Calculated properties

Compound; Space group; Case; Functional; Remark; Result
CsCl-type CdLa; Pm-3m; -; DFT (PBEsol); -; "electronic DOS in a window of about ±0.2 eV centered on the Fermi energy 1.274 states/eV per atom; Fermi-surface average of vF 3.259 10⁵ m/s; shear modulus (VRH average) 18.64 GPa; E_Hill 49.76 GPa; C11 58.72 GPa; C12 45.87 GPa"
Mg4Zn4S7Se; P3m1; -; HSE06 hybrid DFT; -; theoretical Eg (direct) 3.136 eV
VTe2; P-3m1; -; r²SCAN+rVV10; -; "electronic DOS in a window of about ±0.2 eV centered on the Fermi energy 0.729 states/eV per atom; Fermi-surface average of vF 2.453 10⁵ m/s; spin polarization ratio near the Fermi energy 73.39 %; highest spin moment of any atom 1.641 μ_B"
CuMn2InS4; I-42m; -; PBEsol+DMFT; -; "maximum long-time d-shell magnetic moment in the paramagnetic phase 4.778 μ_B; max. d-shell μ_inst 4.801 μ_B"
Ta2PdS6; C2/m; +0.75% biaxial strain in the (001) plane; r²SCAN+D3(BJ); -; "electronic DOS in a window of about ±0.2 eV centered on the Fermi energy 0.076 states/eV per atom; E_strained − E_unstrained 0.788 meV/atom; average in-plane stress (tensile positive) 0.944 GPa"
monoclinic AgMnI₄; C2, #5; -; MACE-MPA-0 (machine-learned potential); not the ground state; "shear modulus (VRH average) 3.06 GPa; E_Hill 7.92 GPa; highest zone-center phonon frequency of the computed cell 203.3 1/cm; VRH Poisson's ratio 0.295; polycrystalline longitudinal elastic wave velocity vl 1.538 km s⁻¹; polycrystalline transverse sound velocity 0.829 km s⁻¹"
monoclinic CrCo₂; Cm, #8; at 8 GPa; DFT (PBEsol); -; "a-axis length 8.892 angstrom; lattice parameter b 2.424 angstrom; lattice parameter c 5.748 angstrom; D_calc 9.398 g/cm^3; average nearest-neighbor distance ⟨dNN⟩ 2.397 angstrom; shortest center-to-vertex distance in the Cr coordination polyhedron 2.390 angstrom"
hexagonal Cu₃Al; P6₃/mmc, #194; (10-10) in-plane biaxial strain of -2.25%; r2SCAN meta-GGA; -; cell volume per atom 11.8 Å^3/atom
monoclinic C₈H₈N₂O₂; C2/c, #15; at 1.5 GPa; GW (G0W0 from PBE); -; theoretical bandgap 3.87 eV
monoclinic Ba₂SrWS₆; C2/m, #12; -; SG4; without LO-TO splitting; highest-frequency Γ mode without LO–TO splitting 422 1/cm
triclinic ordered Ta₁.₅Nb₀.₅Ru; P-1, #2; -; HSE06 hybrid DFT; doubtful: it includes the strain energy of another functional's geometry; formation energy -0.40 eV/atom
tetragonal TaW₇; P4/mmm, #123; -; GFN1-xTB (tight binding); -; bulk modulus B 323 GPa
trigonal Ta₂Sn₃SSe₉; P3m1, #156; -; r²SCAN+rVV10; -; electronic DOS in a window of about ±0.4 eV centered on the Fermi energy 0.275 states/eV per atom
orthorhombic HfO₃; Cmcm, #63; (010) in-plane biaxial strain of +1%; rev-vdW-DF2; -; theoretical bandgap 2.78 eV
rhombohedral CuGaTi₂O₆; R3, #146; -; DFT (PBEsol); -; theoretical bandgap 1.00 eV
rhombohedral BaPdAuGa; R3m, #160; -; r2SCAN meta-GGA; -; "D_calc 8.579 g/cm^3; average nearest-neighbor distance ⟨dNN⟩ 2.818 angstrom; a-axis length 4.484 angstrom; lattice parameter c 17.02 angstrom; mean distance between the gold site and the 6 closest atoms 2.745 angstrom"
rhombohedral LaNbP₂; R-3m, #166; -; DFT (PBEsol); -; "D_calc 6.103 g/cm^3; average nearest-neighbor distance ⟨dNN⟩ 2.644 angstrom; a-axis length 3.795 angstrom; lattice parameter c 19.22 angstrom; mean distance between the niobium site and the 6 closest atoms 2.566 angstrom"
rhombohedral LaCrSe₃; R-3, #148; -; r2SCAN meta-GGA; doubtful: the gap is so narrow that the bands may be inverted; mh* (harmonic average over directions) 0.134 m0
orthorhombic Zr₃TiHf₂Ge₄; Amm2, #38; -; DFT (PBEsol); -; cell volume per atom 18.2 Å^3/atom
monoclinic AuPS₂; Pm, #6; -; r²SCAN+rVV10; doubtful: it includes the strain energy of another functional's geometry; formation energy -0.21 eV/atom
trigonal B₂NSb; P3m1, #156; -; rev-vdW-DF2; -; cell volume per atom 13.9 Å^3/atom
trigonal Ga₄Al₄Te₃SeS₄; P3m1, #156; uniaxially strained by -1.5% along [11-20]; HSE06+D3; -; me* 0.52 m0
AlSnSb; P-3m1; -; MACE-MPA-0 (machine-learned potential); -; bulk modulus B 44 GPa
SnGe2SeTe2; Immm; -; PET-OMat-S (machine-learned potential); -; bulk modulus B 45 GPa